Simulation summary

r²SCAN predicts that orthorhombic ScInGe (space group Cmcm) has an average imaginary part of the interband relative permittivity (800–2500 nm) of 37.

r²SCAN gives Ti3VGa2 (space group P-3m1) an average imaginary part of the interband relative permittivity (800–2500 nm) of 27.

r²SCAN predicts that orthorhombic Zr2PdGa (space group Amm2) has an average imaginary part of the interband relative permittivity (800–2500 nm) of 35.

r²SCAN predicts that ScFe2P2 (space group I4/mmm) has an average imaginary part of the interband relative permittivity (800–2500 nm) of 27.

r²SCAN predicts that rhombohedral Y5BiP4 (space group R-3m) has an average imaginary part of the interband relative permittivity (800–2500 nm) of 12.

r²SCAN predicts that monoclinic BaAu4In (space group C2/m) has an average imaginary part of the interband relative permittivity (800–2500 nm) of 44.

r²SCAN gives tetragonal Mn2Ni (space group I41/amd) an average imaginary part of the interband relative permittivity (800–2500 nm) of 30.

r²SCAN predicts that ZrTa5Ru6 (space group P2/m) has an average imaginary part of the interband relative permittivity (800–2500 nm) of 34.

r²SCAN predicts that orthorhombic W4Mo4Cr (space group Fmmm) has an average imaginary part of the interband relative permittivity (800–2500 nm) of 26.

r²SCAN gives NbMoPd4 (space group Pmmm) an average imaginary part of the interband relative permittivity (800–2500 nm) of 37.

r²SCAN predicts that tetragonal LiSrPd (space group P4/nmm) has an average imaginary part of the interband relative permittivity (800–2500 nm) of 20.

r²SCAN predicts that rhombohedral Sc3Pd2Al7 (space group R-3m) has an average imaginary part of the interband relative permittivity (800–2500 nm) of 27.

r2SCAN+rVV10 predicts that hexagonal Ac2Ni2I (space group P-6m2) has an average imaginary part of the interband relative permittivity (800–2500 nm) of 18.

r²SCAN predicts that Zr6AgTe2 (space group P-62m) has an average imaginary part of the interband relative permittivity (800–2500 nm) of 41.

r²SCAN gives rhombohedral PtAg3 (space group R-3m) an average imaginary part of the interband relative permittivity (800–2500 nm) of 31.

r²SCAN predicts that tetragonal YNi2P2 (space group P4/nmm) has an average imaginary part of the interband relative permittivity (800–2500 nm) of 32.

r²SCAN predicts that orthorhombic YRuP (space group Pnma) has an average imaginary part of the interband relative permittivity (800–2500 nm) of 27.

r²SCAN predicts that HfZnGe2 (space group P4/nmm) has an average imaginary part of the interband relative permittivity (800–2500 nm) of 37.

r²SCAN predicts that hexagonal Sc6IrSn2 (space group P-62m) has an average imaginary part of the interband relative permittivity (800–2500 nm) of 30.

r²SCAN predicts that tetragonal SrCuAlGe2 (space group I-4m2) has an average imaginary part of the interband relative permittivity (800–2500 nm) of 18.

r²SCAN gives orthorhombic Ta2NbGe (space group Cmcm) an average imaginary part of the interband relative permittivity (800–2500 nm) of 38.

r²SCAN predicts that tetragonal Co5SiB2 (space group I4/mcm) has an average imaginary part of the interband relative permittivity (800–2500 nm) of 37.

r2SCAN+rVV10 predicts that monoclinic BaPtAuSb2 (space group P21/m) has an average imaginary part of the interband relative permittivity (800–2500 nm) of 28.

r²SCAN gives monoclinic YAu8Zn2 (space group C2/m) an average imaginary part of the interband relative permittivity (800–2500 nm) of 54.

r²SCAN gives Y2IrInC (space group P4/mmm) an average imaginary part of the interband relative permittivity (800–2500 nm) of 25.

r²SCAN gives monoclinic Pd5Cu7 (space group C2/m) an average imaginary part of the interband relative permittivity (800–2500 nm) of 31.

r²SCAN predicts that rhombohedral Nb3N2 (space group R-3c) has an average imaginary part of the interband relative permittivity (800–2500 nm) of 31.

r²SCAN gives V2Rh5Pt5 (space group C2/m) an average imaginary part of the interband relative permittivity (800–2500 nm) of 99.

r²SCAN predicts that trigonal NiCu (space group P-3m1) has an average imaginary part of the interband relative permittivity (800–2500 nm) of 49.

r²SCAN gives tetragonal Sc2Pt9Bi (space group P4/mmm) an average imaginary part of the interband relative permittivity (800–2500 nm) of 39.

r²SCAN gives simple cubic BaBiO3 an average imaginary part of the interband relative permittivity (800–2500 nm) of 0.00.

r²SCAN predicts that tetragonal TaCu2Au3 (space group P4/mmm) has an average imaginary part of the interband relative permittivity (800–2500 nm) of 43.